First-principles data

(Sc, Nb) co-doped BaZrO3 perovskite (1 Sc and 1 Nb on Zr sites per 8 f.u.), lowest arrangement found, stress-free, space group C2/m, pseudocubic axes a ≤ b ≤ c
functional: DFT-LDA
remark: the same calculation in PBEsol on the r2SCAN+rVV10 structure missed its lab check
a-axis high-frequency permittivity ε_∞: 5.00
optical dielectric constant along the b axis: 5.04
electronic (ion-clamped) permittivity along c: 5.04

NaCl-type CaO with 1 Sr substituted for Ca per 16 formula units, stress-free, space group Im-3m, pseudocubic axes a ≤ b ≤ c
functional: PBEsol on r²SCAN+rVV10 geometries
remark: this method missed its lab check
a-axis high-frequency permittivity ε_∞: 3.86
optical dielectric constant along the b axis: 3.86
electronic (ion-clamped) permittivity along c: 3.86

(001)-oriented anatase TiO2/SnO2 superlattice, 5 and 1 cation planes in turn, stress-free, space group I-4m2, the ideal anatase cell's axes a ≤ b
functional: GGA-PBEsol
remark: the same calculation in PBEsol on the r2SCAN+rVV10 structure missed its lab check
a-axis high-frequency permittivity ε_∞: 6.35
optical dielectric constant along the b axis: 6.35
electronic (ion-clamped) permittivity along c: 5.82

rutile TiO2 with 1 Ti replaced by Be and 2 by Sb in a supercell of 16 formula units, lowest arrangement found, stress-free, space group P1, the ideal rutile cell's axes a ≤ b
functional: GGA-PBEsol
remark: the same calculation in PBEsol on the r2SCAN+rVV10 structure missed its lab check; the rutile cell is partly reconstructed; the rutile cell can't hold a distortion that may lower it
a-axis high-frequency permittivity ε_∞: 6.24
optical dielectric constant along the b axis: 6.23
electronic (ion-clamped) permittivity along c: 7.40

a (110) superlattice of perovskite BaTiO3 and BaZrO3, 2 and 2 cation planes in turn, stress-free, space group Pma2, pseudocubic axes a ≤ b
functional: GGA-PBEsol
remark: the same calculation in PBEsol on the r2SCAN+rVV10 structure missed its lab check
a-axis high-frequency permittivity ε_∞: 5.51
optical dielectric constant along the b axis: 5.51
electronic (ion-clamped) permittivity along c: 5.12

rutile TiO2 with 2 Sc for Ti and 1 O vacancy in 24 formula units, lowest arrangement found, stress-free, space group P1, the ideal rutile cell's axes a ≤ b
functional: PBEsol on r²SCAN+rVV10 geometries
remark: this method missed its lab check
a-axis high-frequency permittivity ε_∞: 6.70
optical dielectric constant along the b axis: 6.70
electronic (ion-clamped) permittivity along c: 7.93

RP Ba5Sn4O13, stress-free, space group I4/mmm, the ideal Ruddlesden-Popper cell's axes a ≤ b
functional: DFT-LDA
remark: the same calculation in PBEsol on the r2SCAN+rVV10 structure missed its lab check
a-axis high-frequency permittivity ε_∞: 4.60
optical dielectric constant along the b axis: 4.60
electronic (ion-clamped) permittivity along c: 4.65

BaZrO3 perovskite with 1 Ba on Zr sites and 1 oxygen vacancy per 8 f.u., lowest arrangement found, stress-free, space group P1, pseudocubic axes a ≤ b ≤ c
functional: DFT-LDA
remark: the same calculation in PBEsol on the r2SCAN+rVV10 structure missed its lab check
a-axis high-frequency permittivity ε_∞: 4.84
optical dielectric constant along the b axis: 4.88
electronic (ion-clamped) permittivity along c: 4.89

perovskite SrZrO3 with 1 Sr replaced by Zn in a supercell of 8 formula units, stress-free, space group Pm, pseudocubic axes a ≤ b ≤ c
functional: DFT-LDA
remark: the same calculation in PBEsol on the r2SCAN+rVV10 structure missed its lab check
a-axis high-frequency permittivity ε_∞: 4.75
optical dielectric constant along the b axis: 4.66
electronic (ion-clamped) permittivity along c: 4.63

perovskite BaTiO3 with 4 Nd for Ba and 4 Al for Ti in 8 formula units, one quasi-random cell, stress-free, space group Cc, pseudocubic axes a ≤ b ≤ c
functional: DFT-LDA
remark: the same calculation in PBEsol on the r2SCAN+rVV10 structure missed its lab check
a-axis high-frequency permittivity ε_∞: 5.50
optical dielectric constant along the b axis: 5.50
electronic (ion-clamped) permittivity along c: 5.42

(110) BaTiO3/BaSnO3 perovskite SL, 3 and 1 cation planes in turn, stress-free, space group Pmm2, pseudocubic axes a ≤ b
functional: PBEsol on r²SCAN+rVV10 geometries
remark: this method missed its lab check
a-axis high-frequency permittivity ε_∞: 5.75
optical dielectric constant along the b axis: 5.75
electronic (ion-clamped) permittivity along c: 5.26

perovskite-phase SrHfO3 with 2 gadolinium substituted for strontium and 1 strontium vacancy for every 8 formula units, lowest arrangement found, stress-free, space group Pm, pseudocubic axes a ≤ b ≤ c
functional: PBEsol on r²SCAN+rVV10 geometries
remark: this method missed its lab check
a-axis high-frequency permittivity ε_∞: 4.41
optical dielectric constant along the b axis: 4.43
electronic (ion-clamped) permittivity along c: 4.51

perovskite SrHfO3 with 1 La for Sr and 1 Li for Sr in 8 formula units, lowest arrangement found, stress-free, space group Pm, pseudocubic axes a ≤ b ≤ c
functional: PBEsol on r²SCAN+rVV10 geometries
remark: this method missed its lab check
a-axis high-frequency permittivity ε_∞: 4.48
optical dielectric constant along the b axis: 4.45
electronic (ion-clamped) permittivity along c: 4.45

perovskite cell of 8 CaTiO3 units with co-substitution of 4 Ca by Na and 4 Ti by Nb, one quasi-random cell, stress-free, space group P1, pseudocubic axes a ≤ b ≤ c
functional: GGA-PBEsol
remark: the same calculation in PBEsol on the r2SCAN+rVV10 structure missed its lab check
a-axis high-frequency permittivity ε_∞: 5.99
optical dielectric constant along the b axis: 5.88
electronic (ion-clamped) permittivity along c: 5.76

NaCl-type CaO with 4 Be substituted for Ca per 16 formula units, one quasi-random cell, stress-free, space group P1, pseudocubic axes a ≤ b ≤ c
functional: DFT-LDA
remark: the same calculation in PBEsol on the r2SCAN+rVV10 structure missed its lab check
a-axis high-frequency permittivity ε_∞: 3.55
optical dielectric constant along the b axis: 3.57
electronic (ion-clamped) permittivity along c: 3.54

perovskite SrZrO3 with 2 Sc for Zr and 1 O vacancy in 8 formula units, lowest arrangement found, stress-free, space group Pm, pseudocubic axes a ≤ b ≤ c
functional: PBEsol on r²SCAN+rVV10 geometries
remark: this method missed its lab check
a-axis high-frequency permittivity ε_∞: 4.52
optical dielectric constant along the b axis: 4.55
electronic (ion-clamped) permittivity along c: 4.57

(Bi, Na) co-doped SrHfO3 perovskite (1 Bi and 1 Na on Sr sites per 8 f.u.), lowest arrangement found, stress-free, space group Pm, pseudocubic axes a ≤ b ≤ c
functional: DFT-LDA
remark: the same calculation in PBEsol on the r2SCAN+rVV10 structure missed its lab check; functionals give different space groups
a-axis high-frequency permittivity ε_∞: 4.70
optical dielectric constant along the b axis: 4.64
electronic (ion-clamped) permittivity along c: 4.64

perovskite SrTiO3 with 1 Bi for Sr and 1 Sc for Ti in 8 formula units, one quasi-random cell, stress-free, space group R3, pseudocubic axes a ≤ b ≤ c
functional: DFT-LDA
remark: the same calculation in PBEsol on the r2SCAN+rVV10 structure missed its lab check
a-axis high-frequency permittivity ε_∞: 5.97
optical dielectric constant along the b axis: 5.97
electronic (ion-clamped) permittivity along c: 5.97

anatase TiO2 with 1 Lu for Ti and 1 interstitial H in 16 formula units, lowest arrangement found, stress-free, space group Pm, the ideal anatase cell's axes a ≤ b
functional: GGA-PBEsol
remark: the same calculation in PBEsol on the r2SCAN+rVV10 structure missed its lab check
a-axis high-frequency permittivity ε_∞: 6.54
optical dielectric constant along the b axis: 6.38
electronic (ion-clamped) permittivity along c: 5.96

perovskite SrTiO3 with 4 Sr replaced by Pb in a supercell of 8 formula units, one quasi-random cell, stress-free, space group P42mc, pseudocubic axes a ≤ b ≤ c
functional: PBEsol on r²SCAN+rVV10 geometries
remark: this method missed its lab check
a-axis high-frequency permittivity ε_∞: 6.78
optical dielectric constant along the b axis: 6.78
electronic (ion-clamped) permittivity along c: 6.29

(W, N) co-doped anatase TiO2 (1 W_Ti + 2 N_O in 16 f.u.), lowest arrangement found, stress-free, space group Pm, the ideal anatase cell's axes a ≤ b
functional: DFT-LDA
remark: the same calculation in PBEsol on the r2SCAN+rVV10 structure missed its lab check
a-axis high-frequency permittivity ε_∞: 7.01
optical dielectric constant along the b axis: 7.35
electronic (ion-clamped) permittivity along c: 6.49

(Y, Ta) co-doped SrZrO3 perovskite (1 Y and 1 Ta on Zr sites per 8 f.u.), lowest arrangement found, stress-free, space group P-1, pseudocubic axes a ≤ b ≤ c
functional: GGA-PBEsol
remark: the same calculation in PBEsol on the r2SCAN+rVV10 structure missed its lab check
a-axis high-frequency permittivity ε_∞: 4.60
optical dielectric constant along the b axis: 4.63
electronic (ion-clamped) permittivity along c: 4.64